| crystal | space group | theory | G_VRH [GPa] | Young's modulus (Voigt–Reuss–Hill average) [GPa] | Hill-averaged Poisson ratio | speed of sound (longitudinal, polycrystalline) [km s⁻¹] | transverse wave speed cT in a polycrystalline solid [km s⁻¹] |
|---|---|---|---|---|---|---|---|
| HgSc2Se2Te2 | C2, No. 5 | PBEsol | 7.17 | 19.33 | 0.348 | 2.416 | 1.165 |